We ran GGA-PBEsol on randomly distributed substitutional Cu on Al sites in Al3Sc (Pm-3m) (5.8 defects per 100 lattice sites, i.e. 8% of the Al sublattice) and found that its N(E_F) is 0.33 states/(eV atom).

When a freestanding 0.72-nm-thick (10-10)-oriented thin film of Re (P63/mmc) (6 atomic planes, both surfaces ending in Re 0.80 Å above the adjacent plane as cut) is calculated with RPBE on rescaled r2SCAN geometries, the N(E_F) is 1.06 states/(eV atom).